Simulation summary

At the DFT (PBEsol) level, LaRh₂In₃ in P6/mmm, hexagonal shows a DOS within ~0.4 eV of EF of 0.727 states/eV per atom and a maximum zone-centre vibrational frequency of the computational cell of 251.5 cm^-1.

At the r2SCAN+D3(BJ) level, PNO in Cc, monoclinic (+3% biaxial strain parallel to (001), zero out-of-plane strain) shows a calculated Eg of 5.70 eV.

According to rev-vdW-DF2, Si₃C in P6₃mc, hexagonal has a calculated Eg of 0.00 eV.

At the DD-r2SCANH level, Mg₂Ga₂S₃Te₂ in P3̄m1, trigonal shows a calculated Eg of 2.36 eV.

According to PBEsol+DMFT, Sr₂MnO₂Cl₂ in I4/mmm, tetragonal (uniaxially strained by +0.8% along [001]) has a maximum long-time d-shell magnetic moment in the paramagnetic phase of 4.789 μB and a largest instantaneous d-shell magnetic moment of 4.811 μB.

According to DFT (PBEsol), InGaTe2 in P4/mmm (at 3 GPa) has an electron-phonon resistivity at 300 K of 18.0 μΩ cm.

According to HISS, ZnSiO3 in P-1 has a conduction-band effective mass of 0.48 m_e.

At the r2SCAN meta-GGA level, Cs₂LiAuF₆ in I4/mmm, tetragonal ([110], [001] shear strain component = +2.25%) shows an average nearest-neighbor distance of 2.130 Å, a d_min(Au–first shell) of 1.940 Å and a maximum first-shell bond length around gold of 1.940 Å.

At the M05-2X level, BaSrAg₂P₂ in P3̄m1, trigonal shows a calculated Eg of 2.77 eV.

At the PET-OMat-S (machine-learned potential) level, Au2CdI4 in P-42m shows a formation energy per atom of -0.35 eV/atom.

At the HSE06 hybrid DFT level, Ca₄H₆BrCl in C2/m, monoclinic shows a calculated Eg of 2.61 eV.

Experimentally, K2PdCl4 (P4/mmm) has a formation enthalpy of -1095 kJ/mol (298.15 K). At the MS-B86bl level, K₂PdCl₄ in P4/mmm, tetragonal shows a formation energy per atom of -1.37 eV/atom.

According to r2SCAN meta-GGA, Cu₂ZnZrSe₄ in I4̄2m, tetragonal ([001], [100] shear strain component = +1.5%) has an E(ε) − E(0) of 0.281 meV per atom and a shearing stress (τ) of 0.249 GPa.

According to DFT (PBEsol), Cs₄GaBr₅ in I4, tetragonal (remark: doubtful) has a conduction-band effective mass of 0.82 m_e.

At the PBEsol+SOC level, Fe₆Ga₂C in P4/mmm, tetragonal shows a DOS within ~0.2 eV of EF of 0.757 states/eV per atom, a largest local spin magnetic moment μ_spin of 2.291 μB and a magnitude of the largest atomic orbital magnetic moment of 0.065 μB.

At the TASK level, TiGe₂C₃ in P6₃mc, hexagonal (in the unit cell of TiSi₂C₃) shows a calculated Eg of 1.42 eV.